Calculated properties

Within r2SCAN meta-GGA, a Ga atom (bonded to 4 O; 3.01 Å from the defect) at interstitial H (charge +1; as a hydroxyl; nearest metals Ga at 2.4 Å, Ga at 2.4 Å, Ga at 2.8 Å, Ga at 3.0 Å and Ga at 3.3 Å) in amorphous Ga2O3 (remark: such values missed their lab check; a learned potential made the glass) is found to have a ⁷¹Ga NMR quadrupolar coupling parameter C_Q of 32.8 MHz and an asymmetry ηQ of the quadrupole coupling tensor of 0.21.
Within r2SCAN-D4//ωB97X-D3(BJ), the protolytic elimination of HI from HfI4 + HCOOH to form Hf(HCOO)I3 in the gas phase (remark: the same calculation in ωB97M-V missed its lab check on transition metals' reaction enthalpies) is found to have an enthalpy change of the reaction at 298 K of -13.4 kJ/mol.
Within r2SCAN-D4/SMD//B3LYP-D4 with no outer waters, the aqueous conversion of [Y(C2H7O7P2)(H2O)6]²⁺ (square antiprismatic, singlet, ligand bound by 2 phosphoryl O, protonated at alcohol O and phosphoryl O ×3) to [Y(C2H7O7P2)(H2O)8]²⁺ (capped square antiprismatic, singlet, ligand bound by 1 phosphoryl O, protonated at alcohol O and phosphoryl O ×3) (balanced by liquid water; ligand, in any protonation state: 1-hydroxyethane-1,1-diphosphonate) (remark: not checked against measurements) is found to have a ΔG°(25 °C) of 21.7 kJ/mol.
Within HSE06 on r2SCAN geometries, N_As at the Ga core of the perfect 60° dislocation in GaAs in F-43m (Burgers vector 1/2⟨110⟩, line along ⟨110⟩, glide plane (111), core structure: glide set, with a 5/7 ring and a single period, one defect per 16.0 Å of line) (remark: the same calculation in r2SCAN missed its lab check in Si) is found to have a dislocation binding energy for a Fermi level 0.17 eV above the valence band maximum, positive if attractive of 1.02 eV and a dislocation binding energy for a Fermi level 1.08 eV above the valence band maximum, positive if attractive of 1.19 eV.
Within optB88-vdW//rev-vdW-DF2, the formation of N(CH3)2* and NH2* from (CH3)2NNH2* on molybdenum (110) precovered with CO at an areal density of 10.7 × 10¹⁴ cm⁻² (1.12 nm² of surface per periodic cell) (remark: the same calculation in rev-vdW-DF2 missed its lab check on clean surfaces' barriers; any barrier to entering the layer is left out) is found to have an energy of the activated complex relative to the reactant in the gas phase of -0.02 eV.
V_N near the interfaces of Si3N4 on polar-terminated GaN (3.7 Å into amorphous Si3N4 from interface 2 (N face, (000-1), of GaN), site bonded to 3 Si) was studied in HSE06 hybrid DFT (remark: one site in one model; includes a wider rearrangement of the stack; the carrier is trapped on other atoms nearby; not converged with the cell's size; this method missed its lab check; includes rebonding), where its ΔQ (+1/0) equals 13.2 amu^½ Å.
Within RPBE ΔSCF on r2SCAN+rVV10 geometries, a C atom (in C5O5W; bonded to O and W; one of 3 alike) of the adsorbed product of the step W(CO)6 → W(CO)5* + CO* on pristine Ru(0001) (coverage 0.99 × 10¹⁴ cm⁻²) (remark: its lab check passed, but had no case like this; the product may have lower forms) is found to have a binding energy of the C 1s photoemission line (zero at the Fermi level, calibrated using one measured line) of 285.72 eV.
the protolytic ligand substitution of ZrF4(g) with CH3CH(CH3)OH(g) that produces Zr(CH3CH(CH3)O)F3(g) and releases HF(g) was studied in CCSD(T)//ωB97X-D3(BJ) (remark: the same calculation in ωB97M-V missed its lab check on transition metals' reaction enthalpies), where its enthalpy change of the reaction at 298 K equals 17.9 kJ/mol.
an adlayer of cod on Al/Cu-terminated η2-CuAl(001) (axes b < c < a) (1.23 nm² cell, cod: 1,5-cyclooctadiene) was studied in rev-vdW-DF2 (remark: not checked against measurements; the surface itself rearranges), where its adsorption energy per adsorbate averaged over the adlayer, 3.2 per square nanometre, negative if bound equals -1.02 eV.
Within RPBE//r2SCAN+rVV10, the ligand transfer F* + Ga(NMe2)3 → NMe2* + GaF(NMe2)2, which hands NMe2 to a top In atom (originally bonded to 6 F) on InF3 surface with (01-12) orientation (simulation cell with a 1.17 nm² cross-section parallel to the surface) (remark: r2SCAN+rVV10 missed its lab check on barriers; a higher saddle may lie on the way; a lower path may exist; the saddle may be that of another motion) is found to have an activation energy from the adsorbed state of 1.24 eV and an energy of the TS referenced to the separated reactants of 0.23 eV.
Within harmonic transition-state theory on rev-vdW-DF2, the elementary step cyclo[C(CH3)CH2CH2CH2CH]* → cyclo[C(CH3)CH2CH2CHCH]* + H* on the Hf/N-terminated HfN(100) surface (remark: this method missed its lab check on barriers) is found to have a log10 of the forward rate coefficient in s⁻¹ at 200 °C of 5.5, a log10 of the forward rate coefficient in s⁻¹ at 300 °C of 6.9, a log10 of the forward rate coefficient in s⁻¹ at 400 °C of 7.8, a log10(k_rev/s⁻¹) at 300 °C, per site at unit coverages of 3.6 and a log10 of the reactive sticking coefficient at 300 °C of -2.0.
InGaZnO4 (R3m) with I on 2.78% of the O sites (1.4×10²¹ cm⁻³) (crystal with Ga and Zn in separate layers, periodic array of neutral dopants, site beside 1 Ga and 3 Zn, at the undoped r2SCAN lattice, no spin-orbit coupling) was studied in HSE06 on r2SCAN geometries (remark: not checked against measurements), where its zone-folding-corrected Fermi velocity ratio vF(doped)/vF(undoped band) equals 1.03, its unfolded spectral weight at the Fermi level equals 92 %, its I-derived fraction of the band at the Fermi level EF equals 1.6 % and its site-projected band weight at the Fermi surface (replaced atom, before doping) equals 1.2 %.